{"formula": "Na2FeIrO6", "sg": "Cm", "xc": "r2SCAN+U", "relative change in magnetic moment per unit volumetric strain, (dM/M)/(dV/V)": 0.25, "bulk modulus of elasticity [GPa]": 135}
{"formula": "TiCoRh4Zn2", "sg": "P4/mmm", "xc": "r2SCAN", "V_zz(Ti) [×10²¹ V/m²]": -0.13, "electric field gradient asymmetry η at the titanium nucleus": 0.00, "Ti quadrupolar coupling constant C_Q (absolute value) [MHz]": 0.756, "highest nuclear quadrupole resonance frequency of titanium [MHz]": 0.162, "V_zz(Co) [×10²¹ V/m²]": 3.18, "electric field gradient asymmetry η at the cobalt nucleus": 0.00}
{"formula": "AgCuIrF6", "sg": "P42nm", "xc": "HSE06", "theoretical E_g [eV]": 1.26}
{"formula": "TlInAs2O7", "sg": "P-1", "xc": "r2SCAN", "E above hull [meV per atom]": 0.0, "atomisation energy per atom [eV/atom]": 4.20, "density ρ [g/cm3]": 5.61, "formation energy per atom including spin-orbit coupling [eV/atom]": -1.443, "expt.": "density 5.66 g/cm³ (triclinic, single crystal, calculated from X-ray cell)"}
{"formula": "RbMgSnTe3", "sg": "P21/m", "xc": "r2SCAN+rVV10", "theoretical E_g [eV]": 0.00}
{"formula": "Y5PTe4", "sg": "I4/mmm", "xc": "r2SCAN+rVV10", "reflectance (λ = 450 nm) [%]": 25, "reflectance (λ = 550 nm) [%]": 20, "reflectance (λ = 633 nm) [%]": 22, "reflectance (λ = 650 nm) [%]": 25}
{"formula": "BaPb2IF5", "sg": "P4/nmm", "xc": "r2SCAN with spin–orbit coupling", "spin-orbit-induced spin splitting in the valence band [meV]": 0.00, "valence-band spin-splitting coefficient α [eV Å]": 0.00, "conduction band spin-splitting energy [meV]": 0.00, "spin-splitting parameter α of the conduction band [eV Å]": 0.00}
{"formula": "KSrBO3", "sg": "P63/mmc", "xc": "HSE06", "theoretical E_g [eV]": 4.54}